According to HSE06 ΔSCF on r2SCAN+rVV10 geometries, a Cl atom (in C2H6ClSi; bonded to Si, and to Hf of the surface) of reacted SiMe2Cl2 (split into C2H6ClSi (on Hf and O) and Cl (on Hf)) on hydroxylated monoclinic HfO2(-111), with 2.3 terminal OH and 2.3 bridging OH per nm² (coverage 0.76 per nm²) (remark: its lab check passed, but had no case like this; other products may be lower) has a core-level Cl 2p3/2 binding energy (from the vacuum level of the adsorbate-free surface, calibrated to one measured line) of 204.79 eV.

At the RPBE ΔSCF on r2SCAN+rVV10 geometries level, a Cl atom (bonded to Si, and to Cu of the surface) of intact adsorbed SiMe3Cl on pristine Cu(100) (coverage 0.99 per nm²) (remark: its lab check passed, but had no case like this) shows a core-level Cl 2p3/2 binding energy (from the Fermi level, calibrated to one measured line) of 199.92 eV.

At the HSE06 ΔSCF on r2SCAN+rVV10 geometries level, a Cl atom (bonded to Si of the surface; one of 2 alike) of reacted Cl2 (split into 2 × Cl (on Si)) on clean Si0.5Ge0.5(100)-p(2×2) with buckled dimers (coverage 0.82 per nm²) (remark: one random arrangement of the alloy; other products may be lower) shows a core-level Cl 2p3/2 binding energy (from the vacuum level of the adsorbate-free surface, calibrated to one measured line) of 203.53 eV.

According to PBEsol ΔSCF on r2SCAN+rVV10 geometries, a Cl atom (bonded to Hf; one of 4 alike) of intact adsorbed HfCl4 on fluorinated anatase TiO2(101) surface holding 5.2 bridging and 5.2 terminal F per nm² (coverage 0.86 per nm²) (remark: its lab check passed, but had no case like this) has a core-level Cl 2p3/2 binding energy (from the vacuum level of the adsorbate-free surface, calibrated to one measured line) of 204.41 eV.